When Ba4Mg3Fe2As6 (Cmcm) is calculated with PBE, the mean atomic volume is 26.4 A^3/atom.
When BaHfO2 (R3m) is calculated with MACE-MPA-0 (machine-learned potential) (remark: without LO-TO splitting), the ω_max(Γ) is 570 cm-1.